DFT results

At the PBEsol ΔSCF on r2SCAN+rVV10 geometries level, a surface Mo atom (bonded to H and 10 Mo, and to Si of the adsorbate; level with the adsorbate-free surface's top heavy atom) beside the adsorbed product of the step SiH2Cl* → SiH2* + Cl* (earlier: SiH2Cl2 dissociates at its bond to Cl) on clean Mo(110) (adsorbed at a surface density of 0.89 × 10¹⁴ per cm²) (remark: its lab check passed, but had no case like this; the product may have lower forms) shows a Mo 3d5/2 binding energy (referenced to the Fermi level, calibrated to one measured line) of 227.61 eV and a Mo 3d5/2 relative binding energy (substrate line set to zero) of -0.28 eV.